First-principles data

Q: What does DFT (r2SCAN) give for tetragonal TaVMo6 (P4/mmm, tetragonal)?
A: The imaginary part of the interband dielectric function at 0.5 eV is 51, the imaginary part of the interband dielectric function at 0.75 eV is 30, the imaginary part of the interband dielectric function at 1 eV is 38, the imaginary part of the interband dielectric function at 1.25 eV is 37, the imaginary part of the interband dielectric function at 1.5 eV is 34 and the imaginary part of the interband dielectric function at 2 eV is 28.